First-principles data

Within DFT-r2SCAN, S at the (20-21)[1-210] symmetric tilt grain boundary in hcp Ru (substituting on the most compressed Ru site, one solute atom per 0.72 nm²) (remark: this method missed its lab check) is found to have a ΔE$_{seg}$ (bulk Ru substitutional reference, negative = exothermic segregation) of -0.41 eV.